Computed values

- AgBi₂O₃F (#11), Ca substitutional on Ag (Ca_Ag), 1 out of 4: MACE-MPA-0 (machine-learned potential) substitutional energy -4.41 eV
- Mn₄GaAl₅ (#12), (100) surface, slab thickness = 17.7 Å: AM05 (remark: doubtful: it includes the strain energy of another functional's geometry) γ_surf 2.22 J/m2
- weberite (Na₂MgAlF₇), neutral F vacancy (V_F) (next to 1 Al), 44-atom supercell, elemental reference states: r2SCAN+D4 formation energy E_f 7.09 eV
- Ca₃Cu₂O₅ (#71): DFT-r2SCAN a-axis length 3.215 Å, b-axis lattice constant 3.800 Å, c-axis length 19.79 Å
- Zr₄ZnO₂ (#11), neutral Zn vacancy (V_Zn), 28-atom supercell, elemental reference states: DFT-PBEsol formation energy E_f 1.44 eV
- InGa₅TeSe₅, 2D sheet: DFT (LDA) (remark: doubtful) ionization potential 5.70 eV
- Ta₂RuFe₃ (#194), (101̄0) surface, slab thickness = 4.1 Å: HSE12 net magnetization 1.37 μB per atom
- Ni3Au2CuSn6 (P-31m): SCAN+rVV10 density of states N(E) averaged over approximately EF ± 0.4 eV 0.412 states/eV per atom